| compound | symmetry | system | method | remark | E_surf [J/m²] |
|---|---|---|---|---|---|
| CdMg2P2(001) slab | I-42d | - | DFT (r2SCAN) | - | 0.6 |
| Mg4Ba4SbAs3F4(001) slab | P4mm | - | DFT (r2SCAN) | may be polar | 0.8 |
| magnesium gallium oxide(0001) slab | P-3m1 | - | r2SCAN+rVV10 | - | 0.3 |
| AlScCa(001) slab | I4/mmm | - | DFT (r2SCAN) | - | 0.5 |
| V10Mg11O21(011) slab | Cm | - | DFT (r2SCAN) | may be polar | 1.9 |
| CuPd3La4(111) slab | Pmm2 | - | DFT (r2SCAN) | - | 0.9 |
| hafnium monosilicide(001) slab | Cmcm | - | DFT (PBEsol) | - | 2.1 |
| Ti3Ba6Te2O18(001) slab | Cm | - | DFT (r2SCAN) | - | 0.5 |
| CoTaTi(107) slab | I4mm | - | DFT (PBEsol) | - | 2.7 |
| Co16MoNb15Ge12Si4(100) slab | I-43m | without spin polarization | DFT (r2SCAN) | - | 2.7 |
| Cd3Cs2S4(010) slab | Ccce | - | r2SCAN+rVV10 | may be polar | 1.0 |
| AlPdF5(100) slab | C2/c | - | DFT (r2SCAN) | - | 0.6 |
| CuIr2B(041) slab | Cmcm | - | DFT (r2SCAN) | - | 2.3 |
| ordered GaGe0.5Si0.5Se(11-20) slab | R3m | - | r2SCAN+rVV10 | - | 1.0 |
| LaCaGe3(111) slab | Fmmm | - | DFT (r2SCAN) | - | 0.6 |
| BeGeB2N4(103) slab | I-4 | - | DFT (r2SCAN) | may be polar | 2.8 |
| Cu2Ca2Si(114) slab | I4/mmm | - | DFT (r2SCAN) | - | 0.4 |
| PdZnSe2(001) slab | P42/mmc | - | DFT (r2SCAN) | - | 0.5 |
| Cd12As7Te2 | C2/m | (20-1) surface | DFT (r2SCAN) | perhaps lowered by a distortion | 0.4 |
| pentacopper silicide(21-30) slab | P-62m | - | DFT (r2SCAN) | - | 1.5 |
| LaSr2N2Cl(01-11) slab | P-3m1 | - | DFT (r2SCAN) | - | 0.6 |
| Mg3Si2Te6(0001) slab | P-31c | - | DFT (r2SCAN) | - | 0.3 |
| LaCa3Sb3(11-23) slab | R-3 | - | r2SCAN+rVV10 | - | 0.6 |
| L12 SnPt3(221) slab | Pm-3m | - | DFT (PBEsol) | - | 1.7 |